Simulation summary

formula, symmetry, case, lab value, method, remark, result
ZrTi₃Nb₃, P2₁/m, "(100) face, 13.3 Å film", -, r2SCAN meta-GGA, -, γ_surf 2.08 J/m^2
Hf₂Sn₂S₇Se, P3m1, "In_Sn (next to 6 S), 1 in 6", -, rev-vdW-DF2, -, substitution energy 0.77 eV
NiAu₇, Fm3̄m, "neutral V_Ni, 32-atom cell", -, DFT (PBEsol), "doubtful: the average over energy may be far from the value at the Fermi level itself, and can even change the other way", electronic density of states near the Fermi level (within about 0.4 eV) 0.486 states/eV per atom
TiAl, Pmma, "Hf substituting for Ti (next to 6 Al and 6 Ti), 1 in 16", -, HSE06 hybrid DFT, -, substitution energy 0.42 eV
RhInBi, F4̄3m, -, -, HSE06 hybrid DFT, -, electronic density of states near the Fermi level (within about 0.4 eV) 0.349 states/eV per atom
Ga4AlN5, Imm2, "C substituting for N (next to 4 Ga), 1 in 25", "Al0.2Ga0.8N (alloy, P63mc): optical gap = 3.88 eV (film, 298 K, n-type, on sapphire, transmission cut-off near 320 nm, optical transmission)", r2SCAN+D3(BJ)-ATM, -, calculated largest gap near EF 2.358 eV; calculated E_LUMO − E_HOMO 0.000 eV
Ta₃WB₄, Cm, -, -, MACE-MPA-0 (machine-learned potential), -, aggregate shear-wave velocity VS 3.786 km/s; ΘD (elastic) 561.5 K
Y₃Sc₃In₂N₈, P2/m, -, -, r2SCAN meta-GGA, -, lattice parameter a 5.745 Å; lattice parameter b 3.328 Å; lattice parameter c 10.96 Å
Sn2GeSi2, C2/m, -, -, MACE-MPA-0 (machine-learned potential), -, average volume per atom 26.3 A^3/atom
Rh₃Ag₄, I4/mmm, -, -, r2SCAN meta-GGA, -, electronic density of states near the Fermi level (within about 0.4 eV) 0.794 states/eV per atom; spin polarization near the Fermi level -18.89 %; highest spin moment of any atom 0.811 Bohr magnetons
TiMnRhGe, F4̄3m, "(110) face, 12.6 Å film", -, BLYP, -, highest spin moment of any atom 2.906 Bohr magnetons
Zr₁₁TiPdIn₃, P4mm, -, -, HSE06 hybrid DFT, -, electronic density of states near the Fermi level (within about 0.4 eV) 0.827 states/eV per atom
VRuCoGa, P4mm, "(110) face, 6.3 Å film", -, MVS, -, electronic density of states near the Fermi level (within about 0.2 eV) 0.723 states/eV per atom; spin polarization near the Fermi level -34.01 %; highest spin moment of any atom 0.800 Bohr magnetons
BaCd₂, Imma, "(110) face, 8.8 Å film", -, DFT (PBEsol), -, γ_surf 0.67 J/m^2
V2Pd3, Cmcm, -, -, DFT (PBEsol), -, electronic density of states near the Fermi level (within about 0.2 eV) 1.278 states/eV per atom
CdAl4As2P2S, Pm, -, -, r2SCAN0, doubtful: it includes the strain energy of another functional's geometry, "energy of mixing ΔE_mix (reference states: CdAl₄P₄S and CdAl₄As₄S, both in space group R3m) 4.277 meV per atom"
Mo₇Ag, P4/mmm, "neutral Mo_Ag, 32-atom cell", -, r2SCAN meta-GGA, doubtful: a label or description may not fit the structure that was computed, mean radial displacement of the defect's first coordination shell (positive outward) -0.031 Å
CaPdAlSi₂, I4̄m2, "neutral V_Pd, 45-atom cell, from the pure elements", -, SCAN+rVV10, doubtful: it includes the strain energy of another functional's geometry, formation energy 2.52 eV
Po₂Bi₂S, R3̄m, "nanosheet, 2 layers", -, rev-vdW-DF2, -, VBM depth below vacuum 5.01 eV
Ra₂TeF₂, I4/mmm, "(101) face, 8.5 Å film", -, DFT-LDA, doubtful: it includes the strain energy of another functional's geometry, γ_surf 0.51 J/m^2
Hg₂SeTe, R3m, "Ag_Hg (next to 4 Te), 1 in 16", -, HSE06 hybrid DFT, -, calculated E_LUMO − E_HOMO 0.000 eV
L10 NiFe, -, "Al_Fe, 1 in 16", -, DFT (PBEsol), -, electronic density of states near the Fermi level (within about 0.4 eV) 0.798 states/eV per atom; spin polarization near the Fermi level -27.89 %; M_tot per cell 47.57 Bohr magnetons; highest spin moment of any atom 2.562 Bohr magnetons
MoZr₂N₃, P2₁/m, -, -, DFT (PBEsol), -, average volume per atom 11.1 A^3/atom
Sc₃Hf₂Sb₃, P6₃/mcm, "Ge_Sb, 1 in 12", -, DFT (PBEsol), -, substitution energy 0.05 eV